Computed values

- rhenium trichloride [P2_1/m], (10-1) surface plane, slab: large: the study of adsorption in HSE06+D4 (starting from r2SCAN+rVV10's structures) energy of adsorption of CO from the D4-corrected HSE06 hybrid functional -0.33 eV
- Al2HgS4 [Pc], (010) surface plane: the study of adsorption in HSE06+D4 (starting from r2SCAN+rVV10's structures) energy of adsorption of CO from the D4-corrected HSE06 hybrid functional -0.72 eV
- Sn5CuAgTe7 [P1], (12-1) surface plane: the study of adsorption in HSE06+D4 (starting from r2SCAN's structures) (remark: on one of two sides that nearly tie) energy of adsorption of CO from the D4-corrected HSE06 hybrid functional -0.59 eV, E_ads(H) − E_ads(CO) (HSE06+D4) 0.63 eV
- V10Ge5C6 [P-6m2], (0001) surface plane: the study of adsorption in HSE06+D4 (starting from r2SCAN's structures) energy of adsorption of CO from the D4-corrected HSE06 hybrid functional -0.48 eV
- TaCuO3 [R-3], (0001) surface plane, slab: large: the study of adsorption in HSE06+D4 (starting from r2SCAN's structures) energy of adsorption of CO from the D4-corrected HSE06 hybrid functional -1.10 eV
- Nb2CuNa3Sb2O12 [P-1], (001) surface plane: the study of adsorption in HSE06+D4 (starting from r2SCAN's structures) energy of adsorption of CO from the D4-corrected HSE06 hybrid functional -1.06 eV, energy of adsorption of H2O from the D4-corrected HSE06 hybrid functional -0.51 eV, ΔE_ad(CO) − ΔE_ad(H2O) from D4-corrected HSE06 -0.55 eV
- stannite-type GaZn2CuS4, (102) surface plane, slab: large: the study of adsorption in HSE06+D4 (starting from r2SCAN's structures) energy of adsorption of CO from the D4-corrected HSE06 hybrid functional -0.68 eV
- chalcopyrite ZnSiP2 [I-42d], (110) surface: the study of adsorption in HSE06+D4 (starting from r2SCAN's structures) energy of adsorption of CO from the D4-corrected HSE06 hybrid functional -0.46 eV
- BiAgP2S6 [P2_1], (100) surface plane, slab: large: the study of adsorption in HSE06+D4 (starting from r2SCAN+rVV10's structures) energy of adsorption of CO from the D4-corrected HSE06 hybrid functional -0.29 eV